{"formula": "orthorhombic CuYS2", "sg": "Pnma, no. 62", "xc": "DD-r2SCANH with spin-orbit coupling", "excess of the least direct gap over the band gap by DD-r2SCANH [eV]": 0.10}
{"formula": "hexagonal ordered Cs0.5K2Li0.5Sb", "sg": "P6_3/mmc, no. 194", "xc": "DD-r2SCANH with spin-orbit coupling", "excess of the least direct gap over the band gap by DD-r2SCANH [eV]": 0.00}
{"formula": "trigonal V2Ta3Rb3O14", "sg": "P31m, no. 157", "xc": "DD-r2SCANH with spin-orbit coupling", "excess of the least direct gap over the band gap by DD-r2SCANH [eV]": 0.53}
{"formula": "orthorhombic Ga2MgSi2O8", "sg": "Cmce, no. 64", "xc": "DD-r2SCANH with spin-orbit coupling", "excess of the least direct gap over the band gap by DD-r2SCANH [eV]": 0.16}
{"formula": "rhombohedral PaLuO4", "sg": "R-3m, no. 166", "xc": "DD-r2SCANH with spin-orbit coupling", "excess of the least direct gap over the band gap by DD-r2SCANH [eV]": 0.11}
{"formula": "orthorhombic AuCs2P", "sg": "Cmcm, no. 63", "xc": "DD-r2SCANH with spin-orbit coupling", "excess of the least direct gap over the band gap by DD-r2SCANH [eV]": 0.13}
{"formula": "S3O8", "sg": "P1", "xc": "DD-r2SCANH", "excess of the least direct gap over the band gap by DD-r2SCANH [eV]": 0.22}
{"formula": "orthorhombic CaSr2Ba3O6", "sg": "Pmm2, no. 25", "xc": "DD-r2SCANH with spin-orbit coupling", "excess of the least direct gap over the band gap by DD-r2SCANH [eV]": 0.00}
{"formula": "monoclinic Pa3NaO8", "sg": "C2/m, no. 12", "xc": "DD-r2SCANH with spin-orbit coupling", "excess of the least direct gap over the band gap by DD-r2SCANH [eV]": 0.10}
{"formula": "tetragonal ScOCl", "sg": "P4/nmm, no. 129", "xc": "DD-r2SCANH", "excess of the least direct gap over the band gap by DD-r2SCANH [eV]": 0.25}
{"formula": "tetragonal Al2PbS4", "sg": "I422, no. 97", "xc": "DD-r2SCANH with spin-orbit coupling", "excess of the least direct gap over the band gap by DD-r2SCANH [eV]": 0.18}
{"formula": "monoclinic CuLiSb2S4", "sg": "P2_1/m, no. 11", "xc": "DD-r2SCANH with spin-orbit coupling", "excess of the least direct gap over the band gap by DD-r2SCANH [eV]": 0.04}
{"formula": "tetragonal HgK2I2F2", "sg": "I4/mmm, no. 139", "xc": "DD-r2SCANH with spin-orbit coupling", "excess of the least direct gap over the band gap by DD-r2SCANH [eV]": 0.14}
{"formula": "monoclinic CsH2F3", "sg": "C2, no. 5", "xc": "DD-r2SCANH with spin-orbit coupling", "excess of the least direct gap over the band gap by DD-r2SCANH [eV]": 0.25}
{"formula": "Be3WN4", "sg": "P63mc", "xc": "DD-r2SCANH with spin-orbit coupling", "excess of the least direct gap over the band gap by DD-r2SCANH [eV]": 0.17}
{"formula": "LaBi2TaO7", "sg": "Imma", "xc": "DD-r2SCANH with spin-orbit coupling", "excess of the least direct gap over the band gap by DD-r2SCANH [eV]": 0.13}